First-principles data

BP (P63/mmc), two-dimensional (2D) nanosheet, 5-layer slab by GGA-PBE => electron affinity (EA) 5.0 eV
In6Se5S (Cm), two-dimensional (2D) nanosheet, 2-layer slab by RPBE (remark: doubtful) => electron affinity (EA) 4.5 eV
ScInN2 (P4/mmm), (110) surface, 4.6 Å film by GGA-PBEsol => electron affinity (EA) 3.8 eV
Cs2GeF6 (Fm-3m), (110) face, d_slab = 6.5 Å by MS2 => electron affinity (EA) 1.6 eV
phenacite-type Ge3N4, (0001) face, d_slab = 7.7 Å by PBE0@PBE => electron affinity (EA) 4.5 eV
Sc4GaN5 (C2/m), (110) face, d_slab = 8.9 Å by GGA-PBE => electron affinity (EA) 2.6 eV
Mg2CdZn2Te5 (Imm2), (010) face, d_slab = 8.9 Å by DFT-LDA => electron affinity (EA) 3.7 eV
H4CdZnO4 (P2/m), two-dimensional (2D) nanosheet, 1 ML by PBEsol+D3 => electron affinity (EA) 1.3 eV
Cs2PdI6 (I4/mmm), (100) face, d_slab = 4.4 Å by r²SCAN => electron affinity (EA) 4.9 eV
WS2, neutral W-on-S antisite in a sheet, 36-atom cell by HSE06@PBE (remark: doubtful) => electron affinity (EA) 4.1 eV
Ge2SSe (Pmc21), two-dimensional (2D) nanosheet, 2-layer slab by rVV10 (remark: doubtful) => electron affinity (EA) 3.5 eV
ZrO2, (001) slab, approximately 8 Å thick, with Hf on the outermost Zr sites by DFT-LDA => electron affinity (EA) 2.6 eV
As2S3, two-dimensional (2D) nanosheet by GGA-PBE => electron affinity (EA) 3.8 eV
PdSeS (Pca21), (010) face, d_slab = 5.9 Å by GGA-PBEsol => electron affinity (EA) 4.5 eV
Ga2TeSe (R3m), sheet, 1 layer by PBE+D3(BJ) (remark: doubtful) => electron affinity (EA) 4.2 eV
ZrTiS4 (P21/m), (010) surface, 3.7 Å film by GGA-PBE => electron affinity (EA) 4.9 eV
CaAl2Si2, (11-20) slab, approximately 8 Å thick, with Mg on the outermost Ca sites by optB88-vdW => electron affinity (EA) 4.4 eV
InGaNSb (R3m), (11-20) face, d_slab = 7.7 Å by vdW-DF-C09 => electron affinity (EA) 4.3 eV
CdZnSeTe (R3m), (11-20) face, d_slab = 8.6 Å by GGA-PBEsol => electron affinity (EA) 4.0 eV
alpha-SnO (P4/nmm), sheet, 4 layers by vdW-DF-cx => electron affinity (EA) 3.8 eV; vs measured: SnO (P4/nmm): electron affinity 3.8 eV (printed film about 4 nm thick, UPS)
3R-MoS2 (R3m), sheet, 5 layers by PBE0@PBE (remark: doubtful) => electron affinity (EA) 3.9 eV; vs measured: MoS2 (P63/mmc): electron affinity 4 eV
ZnTe, (110) face, d_slab = 8.7 Å by HSE06@PBE => electron affinity (EA) 3.2 eV; vs measured: ZnTe (F-43m): electron affinity 3.5 eV (300 K)
ZrTiN2Cl2 (P2/m), two-dimensional (2D) nanosheet, 2-layer slab by LDA+U => electron affinity (EA) 5.7 eV
Li3Cl2I (I4/mmm), (100) face, d_slab = 7.8 Å by GGA-PBEsol => electron affinity (EA) 1.9 eV